DFT results

Calculations on ordered W₀.₅Mo₀.₅ in Cmmm, No. 65 (under biaxial strain of -4.5% in the (001) plane) with PET-OMat-S (machine-learned potential) yield a lowest optical phonon at the zone centre (negative if imaginary) of 137.9 cm⁻¹.
Calculations on hexagonal hafnium diboride with r²SCAN yield a lowest optical phonon at the zone centre (negative if imaginary) of 446.0 cm⁻¹.
With PET-OMAD-S+D3(BJ) (machine-learned potential), we obtain for InSbSe₂Te in R3m, No. 160 (in the unit cell of BiSbSe₂Te) a lowest optical phonon at the zone centre (negative if imaginary) of 51.67 cm⁻¹.
Calculations on Al₂NP in P4/mmm, No. 123 with PBEsol yield a lowest optical phonon at the zone centre (negative if imaginary) of -286.4 cm⁻¹.
Calculations on B1 lead(II) telluride (-2.4% strain applied along the [001] axis) with PBE yield a lowest optical phonon at the zone centre (negative if imaginary) of 28.69 cm⁻¹.
Calculations on cubic boron phosphide (under biaxial strain of -3% in the (111) plane) with PBEsol yield a lowest optical phonon at the zone centre (negative if imaginary) of 832.5 cm⁻¹, a mean electronic relative permittivity of 9.370, a long-wavelength refractive index (mean over directions) of 3.061 and a birefringence (extraordinary less ordinary index) of 0.056. As measured, unstrained BP (zinc-blende, F-43m) has an electronic permittivity of 8.2. As measured, unstrained BP (zincblende, F-43m) has a refractive index of 3.1 (visible range).
Calculations on TaGe2 in I4/mmm with SevenNet-l3i5 (machine-learned potential) yield a lowest optical phonon at the zone centre (negative if imaginary) of 120.0 cm⁻¹.
Calculations on tetrataenite (NiFe) (-0.8% strain applied along the [001] axis) with SevenNet-0 (machine-learned potential) yield a lowest optical phonon at the zone centre (negative if imaginary) of 175.7 cm⁻¹.